compound; space group; case; method; result
Ca-Pd-Ga-Sn compound Ca2Pd2GaSn3; Cm, No. 8; under 0.5 GPa; HSE12s; DOS near E_F (about ±0.2 eV) 0.286 states/eV per atom
Nb-Ni compound NbNi2; I4/mmm, No. 139; -; r²SCAN; "DOS near E_F (about ±0.2 eV) 0.485 states/eV per atom; average band velocity magnitude at E_F 3.936 10⁵ m/s; polycrystalline shear modulus in the Voigt-Reuss-Hill approximation 71.88 GPa; E_VRH 194.2 GPa; elastic constant C11 270.0 GPa; elastic constant C12 220.4 GPa"
As1 P3; R3m, No. 160; -; HSE06+D3(BJ); DOS near E_F (about ±0.2 eV) 0.132 states/eV per atom
Co-Ni-Cu compound CoNi3Cu2; P3m1, No. 156; -; r²SCAN; "DOS near E_F (about ±0.2 eV) 0.846 states/eV per atom; DOS spin polarization near E_F -64.12 %; largest local spin magnetic moment μ_spin 1.919 Bohr magnetons"
Y-Co-Hg compound Y5CoHg4; P4/mmm, No. 123; under 2 GPa; HSE06; "DOS near E_F (about ±0.2 eV) 0.501 states/eV per atom; DOS spin polarization near E_F 0.74 %; largest local spin magnetic moment μ_spin 1.797 Bohr magnetons"
Ca-Pt-Au compound Ca2PtAu; Amm2, No. 38; -; WC; "DOS near E_F (about ±0.2 eV) 0.349 states/eV per atom; average band velocity magnitude at E_F 6.790 10⁵ m/s"
CaLiGe (calcium lithium germanide); P63/mmc, No. 194; keeping the CaZnGe lattice; BEEF-vdW; DOS near E_F (about ±0.2 eV) 0.944 states/eV per atom
Mn-Ru-Ga compound Mn2RuGa; P4/mmm, No. 123; keeping the Mn2FeGa lattice; r2SCAN+SOC; "DOS near E_F (about ±0.2 eV) 0.520 states/eV per atom; largest local spin magnetic moment μ_spin 3.144 Bohr magnetons; maximum on-site orbital magnetic moment (absolute value) 0.012 Bohr magnetons"